r2SCAN meta-GGA predicts that Tc on Si's site in alpha-quartz SiO2 in P3221 (net spin 3 μB at charge -2 and 4 μB at charge -3, in a metastable form at charge -2) (remark: an unsure charge correction; such energies were too low in their lab check) has a vertical electron photoionization energy of the defect in charge state -3 of 1.45 eV and a vertical emission energy for radiative hole capture at charge state -3 of 5.16 eV.

r2SCAN ΔSCF on r2SCAN+rVV10 geometries gives an O atom (bonded to Mo, and to Hf of the surface) of intact adsorbed MoO2Cl2 on hydroxylated monoclinic HfO2(-111) slab carrying 2.3 terminal OH groups, 2.3 bridging OH groups and 2.3 H2O molecules per square nanometer of surface (adsorbed at an areal density of 0.76/nm²) (remark: not checked against measurements; a bond of the surface opens) a chemical shift ΔE_b of the oxygen 1s binding energy relative to oxygen bonded to molybdenum in MoO2Cl2 vapour of -2.66 eV, an initial-state component of the O 1s binding energy shift with respect to O bound to Mo in gaseous MoO2Cl2 of -1.13 eV and a core-hole screening part of the O 1s CLS relative to O bonded to Mo in an isolated MoO2Cl2 molecule of -1.53 eV.